When TlK₄I₅ [#139] is calculated with r2SCAN+rVV10, the average volume per atom is 42.8 Å³ per atom.

We ran r2SCAN+rVV10 on Hf₂MnRb₂Se₆ [#12] and found that its conduction-band density-of-states effective mass is 1.8 m0, its conduction band effective density of states N_c at 300 K is 6.2e+19 cm⁻³, its energy of the next same-spin conduction band above the lowest conduction band is 0.02 eV, its effective hole mass is 2.6 m0, its density-of-states mass m_d* for holes is 4.4 m0 and its effective valence band density of states (300 K) is 2.3e+20 cm⁻³.

When Al₄AgPt₃Ca₂ [#115] is calculated with r2SCAN meta-GGA, the optical reflectivity R at 450 nm is 63 %, the optical reflectivity R at 550 nm is 67 %, the optical reflectivity R at 633 nm is 74 % and the optical reflectivity R at 650 nm is 74 %.

When Ga₃IrSc₄ [#25] is calculated with r2SCAN meta-GGA, the Sc 3d electron count per atom (filled states) is 1.8, the DOS-weighted average of E − E_F over occupied Sc 3d states is -1.76 eV, the Ir 5d electron count per atom (filled states) is 8.1, the DOS-weighted average of E − E_F over occupied Ir 5d states is -2.75 eV, the Ga 4s electron count per atom (filled states) is 1.2 and the DOS-weighted average of E − E_F over occupied Ga 4s states is -6.60 eV.

When AlIr₂Sc₄ [#166] is calculated with r2SCAN meta-GGA, the single-crystal elastic constant C11 is 161 GPa, the single-crystal elastic constant C12 is 109 GPa, the single-crystal elastic constant C13 is 88.3 GPa, the single-crystal elastic constant C33 is 174 GPa, the single-crystal elastic constant C44 is 47.2 GPa and the single-crystal elastic constant C14 is 5.2 GPa.

When Zn₃CuPd₂ [#123] is calculated with r2SCAN meta-GGA (remark: metallic, and in good metals electrons carry most of the heat), the electronic thermal conductivity from the Wiedemann–Franz law at 300 K is 120 W/(m K), the B/G is 3.19, the speed of longitudinal sound waves is 4.70 km s⁻¹, the transverse sound velocity is 2.21 km s⁻¹, the mean sound speed is 2.49 km s⁻¹, the Debye temperature θ_D is 311 K and the minimal lattice thermal conductivity (k_min) is 0.90 W/(m K).

When C₁₀H₁₆Ga₂ [#14] is calculated with r2SCAN+rVV10, the average Bader charge of Ga is 1.30 e, the average Bader charge of C is -0.29 e and the average Bader charge of H is 0.02 e.

When NpLa₂CaN₄ [#42] is calculated with r2SCAN shifted to the HSE06 gap, the refractive index n along [100] at λ = 589 nm is 2.90, the refractive index along the b axis at 589 nm is 2.66 and the n_c(589 nm) is 2.70.

We ran r2SCAN+rVV10 on ThAg₂SrBr₈ [#2] and found that its electric field gradient V_zz at Th is 15.6 ×10²¹ V/m², its (V_xx − V_yy)/V_zz at the Th site is 0.83, its absolute value of eQV_zz/h at the thorium nucleus is 1176 MHz and its frequency of the uppermost Th NQR line is 320 MHz.

When In₂MgAgTe₄ [#42] is calculated with r2SCAN+rVV10, the single-crystal elastic constant C11 is 48.9 GPa, the single-crystal elastic constant C12 is 26.3 GPa, the single-crystal elastic constant C13 is 22.6 GPa, the single-crystal elastic constant C22 is 86.8 GPa, the single-crystal elastic constant C23 is 40.0 GPa and the single-crystal elastic constant C33 is 31.1 GPa.

We ran r2SCAN meta-GGA on Cu₈PdSc₃ [#156] and found that its bulk modulus B_0 is 128 GPa.

We ran r2SCAN+rVV10 on Ag8BiTe6 [R-3] and found that its NN Ag–Te separation is 2.77 Å and its NN Bi–Te separation is 3.14 Å.

When Pt₆Sr₂SiAs [#166] is calculated with r2SCAN meta-GGA, the electric field gradient V_zz at As is 0.95 ×10²¹ V/m², the (V_xx − V_yy)/V_zz at the As site is 0.00, the absolute value of eQV_zz/h at the arsenic nucleus is 7.13 MHz and the frequency of the uppermost As NQR line is 3.56 MHz.

We ran r2SCAN meta-GGA on Zn₆AgRh₅ [#71] and found that its worst-axis resistivity scaling figure of merit ρ_0 × λ is 14.7 ×10⁻¹⁶ Ω m².

When Hg₂MgS₃ [#44] is calculated with GW (G₀W₀@r2SCAN), the computed direct band gap is 1.73 eV, the quasiparticle weight at the valence band maximum is 0.74, the Z(CBM) is 0.78, the computed band gap with SOC is 1.71 eV and the computed smallest direct gap including spin–orbit coupling (SOC) is 1.71 eV.

When MgCoGa3 [Pnma] is calculated with r2SCAN meta-GGA, the mean imaginary part of the interband dielectric function from 800 to 2500 nm is 45.